| Compound | System | Theory | Remark | Greatest recoil energy of any of the slab's H atoms [eV] | Greatest recoil energy of any of the slab's C atoms [eV] |
|---|---|---|---|---|---|
| TMS-capped α-cristobalite SiO₂(101) with 2.4 nm⁻² OSi(CH3)3 and 2.4 nm⁻² OH | one impact of a neutral 50 eV Ar atom, incident along the normal, on a line that passes 1.79 Å from H 0.4 Å above the top and 1.19 Å from H 0.1 Å below the top, slab at 0 K | r2SCAN molecular dynamics | one trajectory, not a mean | 1.15 | 1.00 |